We ran the study of doping limits (r2SCAN+rVV10, against HSE06's band edges) on In<sub>2</sub>AlSb<sub>3</sub> (I-4m2) and found that its n-type doping limit below the conduction-band bottom is -0.30 eV, its p-type doping limit above the valence-band top is -0.70 eV and its higher doping limit is -0.30 eV.
We ran hybrid DFT (HSE06) on BaZrN<sub>2</sub> (P4/nmm) and found that its scattering efficiency of the strongest Raman line above 50 cm⁻¹ in HSE06 is 507.2 10⁻⁹ per cm and steradian, its scattering efficiency of all the Raman lines above 50 cm⁻¹, longitudinal ones aside, in HSE06 is 1982.7 10⁻⁹ per cm and steradian, its share of the strongest Raman line in the spectrum's area, in HSE06 is 26 % and its highest vibration at Γ, without the longitudinal shift, in HSE06 is 727 cm⁻¹.
We ran r2SCAN+rVV10 on Gd3CuO6 (Ia-3) and found that its magnetic moment is 1.90 μB per atom.
When a single copper impurity atom in Hf<sub>6</sub>CN<sub>2</sub> (P-31m) is calculated with DFT (r2SCAN), the heat of solution of Cu at saturation is 2.30 eV, the change of volume by one atom of Cu is 8.6 Å³ and the excess of the heat at saturation over that from the element is 0.54 eV.